According to MACE-MPA-0+D3(BJ) (machine-learned potential), orthorhombic AlGaSe$_3$ (Pmn2$_1$) has an atomic volume of 25.8 A^3/atom.
According to rigid-ion Morse (force field), orthorhombic SnGeO$_4$ (Cmmm) (+1.6% [100] uniaxial strain) has a lowest zone-center optical phonon frequency (negative if imaginary) of 175.8 cm⁻¹.
At the PBE level, cubic Sn$_3$SiC$_4$ (P$\bar{4}$3m) ((001) biaxial strain, ε = +2.4%) shows an atomic volume of 15.1 A^3/atom.
At the r2SCAN level, Li2ZnSnS4 (I-4) shows an atomic volume of 21.3 A^3/atom.